First-principles data

crystal	symmetry	system	functional	remark	result
a-InGaZnO4 at a low density of 5.24 g/cm³	-	O atom (bonded to 2 In and 2 Zn; 3.11 Å from the defect) at interstitial H (charge +1; as a hydroxyl; nearest metals In at 2.6 Å, Zn at 2.6 Å, Ga at 2.7 Å, In at 2.8 Å and Zn at 2.8 Å)	DFT (r2SCAN)	not checked against measurements; a learned potential made the glass; without the cell's charged background, about 0.2 eV higher per unit of positive charge; with the core hole its sign may differ	initial-state O 1s binding-energy shift (relative to its element's mean in the defect-free film) -0.07 eV; initial-state O 1s binding-energy shift (relative to the same atom without the defect) 0.03 eV
bare W(110)	-	reaction MoO2Cl2 → MoO2Cl2* (between the inhibitors) at a full inhibitor layer of pyridine (bound by pyridine → C5H4N* + ½ H2; 4.7 per nm²), less one molecule per cell,, 1.48 nm² cell	rev-vdW-DF2//r2SCAN+rVV10	not checked against measurements; the inhibitors move aside, over an unknown barrier	reaction energy (from the separated reactants to the adsorbed products) -3.25 eV
Cu native-oxide surrogate, Cu2O(100) with 5.6 bridging OH per square nanometer	-	reaction RuCp2 → C10H9Ru* + H* (by C-H scission, and then H2O leaves to the gas, taking the surface's OH with it; RuCp2 = bis(cyclopentadienyl)ruthenium), cell footprint 1.43 nm², gas pressure set to 10 Pa	transition-state theory on rev-vdW-DF2//r2SCAN+rVV10	this method missed its lab check on sticking probabilities; a lower path may exist; an upper limit	log10 of the net rate per site in s⁻¹, ignoring competing reactions (150 °C) -8.6; log10 of the net rate per site in s⁻¹, ignoring competing reactions (250 °C) -6.9; log10 of the net rate per site in s⁻¹, ignoring competing reactions (350 °C) -5.7; log10 of the net rate per site in s⁻¹, ignoring competing reactions (450 °C) -4.8
decomposition of chemisorbed or physisorbed HN(CH3)2 to surface-bound N(CH3)2 and H on Al/Sc-terminated Al3Sc(111)	-	-	r2SCAN+rVV10//rev-vdW-DF2	not checked against measurements	reaction energy (each species adsorbed separately) -0.07 eV
amorphous In-Zn mixed oxide with a molar In-to-Zn ratio of 1:1	-	Zn atom (neighbours O at 1.84, 1.89 and 2.01 Å; nearest metal Zn at 2.82 Å; 2.4 Å from the defect) at an O vacancy (charge +1; the missing O was bonded to 1 In and 3 Zn; nearest metals In at 1.7 Å, Zn at 2.2 Å, Zn at 2.4 Å, Zn at 2.9 Å and Zn at 3.3 Å)	LAK on r2SCAN geometries	a learned potential made the glass; it may ionize in a larger cell; this form is never the stable one in HSE06	net s spin on the atom (in its PAW sphere) 0.001 electrons; net p spin on the atom (in its PAW sphere) 0.015 electrons; net d spin on the atom (in its PAW sphere) 0.017 electrons
gas-phase reaction SrCp2 → SrCp + Cp	-	-	PBE0-D3(BJ)	-	Sr-C distance to the leaving ligand in the reactant 2.783 Å; total Wiberg-Mayer bond order to the leaving ligand 0.35; Bader charge on the leaving ligand in the reactant -0.77 e; electronic dissociation energy to unrelaxed fragments 392 kJ/mol
OH-terminated amorphous HfO2 (6.7 OH nm⁻²)	-	reaction C3H9Si* + H2O → C3H10OSi + H* at a full inhibitor layer of chlorotrimethylsilane (bound by SiMe3Cl + H* → SiC3H9* + HCl; 2.5 per nm²), 1.19 nm² supercell	rev-vdW-DF2//r2SCAN+rVV10	r2SCAN+rVV10 missed its lab check on layers' densities and losses; one patch of a glass that a learned potential made	activation barrier (from the adsorbed state) 2.04 eV; transition-state energy (relative to the separated reactants) 1.18 eV; reaction energy (from the separated reactants to the adsorbed products) -0.26 eV; reaction energy (from the separated reactants to the separated products) 0.40 eV; desorption energy of the gaseous product 0.66 eV
monoclinic ZrO2	P21/c	vacancy of O, on the O site with 4 Zr neighbours at a mean 2.21 Å, net spin 0 μB at charge 0 and 1 μB at charge -1	DD-r2SCAN	-	transition level above valence band (0/-1) 5.40 eV; transition level below conduction band (0/-1) 0.61 eV
strained Si0.5Ge0.5(001)-(2×1):H, lattice-matched in plane to Si (−2.0%), with the reaction site excluded from the H coverage	-	reaction Si2H6(g) → SiH3* + SiH3* (dissociative adsorption; SiH3 goes to the Si atom and SiH3 to the Ge atom) at the two atoms of one dimer (bare Si and bare Ge), 2.36 nm² surface cell	r2SCAN+rVV10	one random arrangement of the alloy	Si-Si distance at the transition state (a bond that the reaction forms) 2.50 Å; Si-Ge distance at the transition state (a bond that the reaction forms) 2.59 Å; Si-Si distance at the transition state (a bond that the reaction breaks) 2.49 Å; lower bound on the transition state's imaginary frequency 163 cm-1
F-terminated α-cristobalite SiO2(101) (4.9 F nm⁻²)	-	etch step (*O)2SiF2 + HCl(g) → (*O)SiClF2 + *OH (HCl breaking the Si-O back bond; once the site has reacted with 1 HF), 1.63 nm² surface cell	transition-state theory on rev-vdW-DF2//r2SCAN+rVV10	r2SCAN+rVV10 missed its lab check on barriers	log10 of the rate of crossing the barrier in s⁻¹ (from the gas at 1 Torr, per free site, 25 °C) -16.9; log10 of the rate of crossing the barrier in s⁻¹ (from the gas at 1 Torr, per free site, 250 °C) -8.7; log10 of the rate of crossing the barrier in s⁻¹ (from the gas at 1 Torr, per free site, 600 °C) -4.2; log10 of the rate constant of crossing the barrier in s⁻¹ (from the adsorbed state, 25 °C) -11.1; log10 of the rate constant of crossing the barrier in s⁻¹ (from the adsorbed state, 250 °C) -1.8
gas-phase reaction CH3CH(CH3)CHC(CH3)CH3 → Hdmpd + H2	-	Hdmpd: 2,4-dimethyl-1,3-pentadiene	CCSD(T)//PBE0-D3(BJ)	the same calculation in ωB97M-V missed its lab check on main-group barriers	activation enthalpy at 298 K (one step) 271.6 kJ/mol
Mo	Im-3m, cubic	freestanding 0.67-nm-thick (110)-oriented thin film, 3 layers of atoms, upper face decorated with ordered chlorine adatoms at an areal density of 7.1 nm⁻²	DFT (r2SCAN)	-	density of states at the Fermi level (per atom of the conductor) 0.941 states/(eV atom)
gas-phase reaction HF + Si(CH3)(OSiH3)3 → CH4 + SiF(OSiH3)3	-	second reactant: a molecular model of a methyl; surface modeled: a low-k organosilicate	PW6B95-D3(BJ)//ωB97X-D3(BJ)	not checked against measurements	activation enthalpy at 298 K (from separated reactants, singlet path) 135.3 kJ/mol
surface decomposition of WOI* to WI* + O* on the Si termination of tetragonal-phase WSi2(112)	-	-	r2SCAN+rVV10//rev-vdW-DF2	the same calculation in rev-vdW-DF2 missed its lab check; the saddle has no imaginary mode on a rigid slab; the barrier may be too low, as DFT didn't follow the whole path	activation barrier from the adsorbed reactant 1.28 eV
amorphous indium gallium zinc oxide with an atomic ratio of In:Ga:Zn = 3:1:2	-	Ga atom (bonded to 4 O; 3.41 Å from the defect) at an O vacancy holding one H (charge +1; as H on metal; the missing O was bonded to 2 In and 1 Ga; nearest metals Ga at 1.8 Å, In at 2.2 Å, In at 2.4 Å, Ga at 3.4 Å and Zn at 3.5 Å)	LAK on r2SCAN geometries	such values missed their lab check; a learned potential made the glass	quadrupole coupling C_Q of ⁷¹Ga -18.2 MHz
ZrHCl⁺ + H + 2e⁻ channel in electron ionization of gaseous ZrH2Cl	-	-	r2SCAN-D4//ωB97X-D3(BJ)	not checked against measurements; a structure keeps a stray imaginary mode	thermochemical threshold energy at 0 K 10.10 eV
an isolated pair of neutral Ne and Ga atoms	-	lowest electronic state found, relative to the separate atoms	scalar-relativistic r2SCAN	not checked against measurements	interaction energy (0.45 Å apart) 842.1 eV; interaction energy (0.5 Å apart) 617.9 eV; interaction energy (0.6 Å apart) 354.5 eV; interaction energy (0.7 Å apart) 217.4 eV; interaction energy (0.8 Å apart) 134.3 eV; interaction energy (0.9 Å apart) 80.88 eV
Si(100)(2×1) with 0.5 ML NH2 and 0.5 ML H paired on each dimer, with NH2 confined to one side of the row	-	Cl atom (no bond to the surface; accepting 2 H bonds from N) of reacted HCl (split into Cl (with no bond to the surface) and H (on N)), adsorbed at a surface density of 0.85 × 10¹⁴ per cm²	r2SCAN+rVV10	other products may be lower	shortest hydrogen-bond length from H to its acceptor (accepted from N) 1.92 Å; height above the adsorbate-free surface's top heavy atom -0.1 Å
BAs	F-43m, cubic	1/6[11-2](111) slip, glide-set slip next to an existing ISF, twinning path	DFT (r2SCAN)	not checked against measurements	unstable stacking fault energy (relaxed only along the normal, relative to the perfect crystal) 2517 mJ/m²; fraction of the slip at the energy's maximum (relaxed only along the normal) 0.5; greatest restoring stress (relaxed only along the normal) 42.77 GPa; fault energy after the whole slip (relaxed only along the normal, relative to the perfect crystal) 37.2 mJ/m²
Si2N2O in the amorphous state	-	one Ne atom	r2SCAN on r2SCAN+rVV10 geometries	not checked against measurements; a learned potential made the glass	barrier to permeation (highest point of the easiest path through the glass, relative to the free gas, median over 5 cells) 1.88 eV; barrier to diffusion (highest point of the easiest path through the glass, relative to the lowest site, median over 5 cells) 1.79 eV
gas-phase dissociative electron attachment e⁻ + Ir(hfac)(C2H4)2 → Ir(hfac)(C2H4)⁻ + C2H4	-	hfac: hexafluoroacetylacetonato	r2SCAN-D4//ωB97X-D3(BJ)	not checked against measurements	thermochemical threshold energy at 0 K 0.28 eV
beta-Si3N4	-	V_Si center, total spin moment of 0 μB in the -2 charge state and 1 μB in the -3 charge state	hybrid DFT (HSE06)	-	transition level above valence band (-2/-3) 3.04 eV; transition level below conduction band (-2/-3) 2.73 eV
gas-phase ion-pair formation e⁻ + AlCl(OMe) → AlCl⁻ + OCH3⁺ (rearranged) + e⁻	-	-	r2SCAN-D4//ωB97X-D3(BJ)	not checked against measurements	thermochemical threshold energy at 0 K 10.04 eV
gaseous triisobutylaluminium (Al(iBu)3)	-	C atom (bonded to 2 H, C and Al; one of 3 alike), isolated molecule	PBEsol ΔSCF on r2SCAN+rVV10 geometries	its lab check passed, but lacked some of these elements	core-level C 1s binding energy (from the vacuum level, calibrated to one measured line) 289.06 eV; core-level C 1s binding-energy shift (relative to C bonded to 4 H in gaseous CH4) -1.78 eV
an O vacancy with added N near the interface of HfO2 on Si(001)	-	0.3 Å into the amorphous HfO2 from interface 1, the upper (001) face of Si against HfO2	DFT (r2SCAN)	one site in one model; includes a wider rearrangement of the stack; not checked against measurements	binding energy (positive if bound) relative to a free N atom (charge +1 before and after) 7.81 eV
Ge (Fd-3m) doped with 0.781 at.% substitutional Sb (3.4×10²⁰ cm⁻³)	-	periodic charge-neutral doping, pristine r2SCAN lattice constants, SOC not included, using the L-valley conduction band edge	HSE06 on r2SCAN geometries	not checked against measurements; the band edge that is followed isn't the host's outermost in this method	calculated band gap of the undoped host 0.736 eV
Ta(HN(CH3)2)(N(CH3)2)2(NH2) adsorbed on N-terminated ε-TaN(10-11)	-	-	RPBE//rev-vdW-DF2	the same calculation in rev-vdW-DF2 missed its lab check	formation energy (against Ta(s), CH4(g), NH3(g) and H2(g)) 4.99 eV
C2H6/RuAl(110), clean surface	-	molecular adsorbate, areal density 1.00 nm⁻²	rev-vdW-DF2	the same calculation in r2SCAN+rVV10 missed its lab check	adsorption energy (negative if bound) -0.37 eV
reaction in which aqueous H2O2 oxidizes the silicon–silicon bond of the SiH(GeH3)(SiH3)-SiH3 cluster model for SiGe	-	3 additional explicit water molecules, 1 M etchant, stepwise oxidation	ωB97M-V/SMD//B3LYP-D4	this method missed its lab check; the change with temperature is unreliable	Gibbs energy barrier at 80 °C (largest rise from the reactants or any minimum reached first) 145.9 kJ/mol; log10 of the Eyring rate per bond in s⁻¹ (80 °C, 1 mol/L of etchant) -8.7
layered hexagonal (held flat) AlN with Li on 16.7% of the cation sites and V on 16.7% of the cation sites	-	stress-free, one quasi-random Al32Li8V8N48 cell	DFT-LDA	not checked against measurements; a structure wasn't relaxed in its final electronic state; a structure has almost no gap, so the k-mesh may be too coarse; an electronic state is unsure; sensitive to the k-mesh or electronic state	energy relative to the wurtzite phase -11.2 meV per formula unit
gas-phase oxidative addition CoCp(CO) + Si2H6 → Co(SiH3)2Cp(CO)	-	-	ωB97X-D3(BJ)	-	Hirshfeld charge on the Co in the product -0.06 e
unimolecular decomposition of isolated BrCl⁺ to Br and Cl⁺	-	-	ωB97M-V//ωB97X-D3(BJ)	not checked against measurements	dissociation energy at 0 K 4.36 eV